Simulation summary

Task: estimate the optB88-vdW result for ordered Ba0.5Sr0.5Nb2O6 (P2/m) (remark: doubtful: it includes the strain energy of another functional's geometry).
Answer: formation energy -3.22 eV per atom

Q: What does GAM give for K2UO4 (Cmmm)?
A: The formation energy is -2.35 eV per atom.
Experimentally, K2UO4 (I4/mmm) has a formation enthalpy of -451.39 kcal/mol (298 K, solution-reaction calorimetry).

Task: estimate the AM05 result for Sc2CoAlO6 (R3) (remark: doubtful: it includes the strain energy of another functional's geometry).
Answer: formation energy -2.74 eV per atom

Task: estimate the DFT-r2SCAN result for LiMnBiO (Pmma).
Answer: formation energy -1.17 eV per atom

Q: What does PET-OMat-S (machine-learned potential) give for In4Sb3Se (Pmm2)?
A: The formation energy is -0.07 eV per atom.

Q: What does DFT (LDA) give for K2NiF4-type Sr2SnO4 (I4/mmm) (remark: doubtful: it includes the strain energy of another functional's geometry)?
A: The formation energy is -2.72 eV per atom.

Q: What does r²SCAN+D3(BJ)-ATM give for vacancy-ordered double perovskite Cs2TeI6?
A: The formation energy is -1.20 eV per atom.

Task: estimate the DFT-r2SCAN result for Pb5Bi2O2 (P4/mmm).
Answer: formation energy -0.43 eV per atom

Q: What does DFT-r2SCAN give for Sc3ZnO (Cmcm)?
A: The formation energy is -1.51 eV per atom.

Q: What does PET-OMat-S (machine-learned potential) give for VFe2Pd6 (Fmmm)?
A: The formation energy is -0.19 eV per atom.

Q: What does DFT-r2SCAN give for Co2Ni (Pnma)?
A: The formation energy is -0.02 eV per atom.

Q: What does vdW-DF-cx give for SrZn2O3 (Immm)?
A: The formation energy is -2.08 eV per atom.

Q: What does r²SCAN+rVV10 give for Sn3CuO4 (Amm2)?
A: The formation energy is -1.18 eV per atom.

Task: estimate the DFT-PBEsol result for Li5NCl2 (Immm).
Answer: formation energy -1.15 eV per atom

Q: What does DFT-PBEsol give for Cu2Ag (I4/mmm)?
A: The formation energy is 0.08 eV per atom.

Q: What does rev-vdW-DF2 give for HfZrNbSe6 (R3)?
A: The formation energy is -1.15 eV per atom.

Task: estimate the DFT-HSE06 result for SrAgO2 (Cmmm) (remark: doubtful: it includes the strain energy of another functional's geometry).
Answer: formation energy -1.37 eV per atom

Q: What does RPA@PBEsol give for HfPdRuGa (F-43m) (remark: doubtful: it includes the strain energy of another functional's geometry)?
A: The formation energy is -0.66 eV per atom.

Q: What does r²SCAN+rVV10 give for WTiMoS6 (P3m1)?
A: The formation energy is -1.15 eV per atom.

Task: estimate the RPA@r²SCAN result for SeS2 (P63/mmc).
Answer: formation energy 0.57 eV per atom

Q: What does PET-OMAD-S (machine-learned potential) give for Nb5WC3N3 (P3m1)?
A: The formation energy is -0.77 eV per atom.

Q: What does SOGGA give for Co3B (I-42m) (remark: doubtful: it includes the strain energy of another functional's geometry)?
A: The formation energy is -0.23 eV per atom.

Q: What does revTPSS give for Pd3InSn2 (P6/mmm) (P6/mmm order with 30% unlike pairs) (remark: doubtful: it includes the strain energy of another functional's geometry)?
A: The formation energy is -0.52 eV per atom.

Task: estimate the DFT-HSE06 result for Ni2GeSi (P21) (remark: doubtful: it includes the strain energy of another functional's geometry).
Answer: formation energy -0.29 eV per atom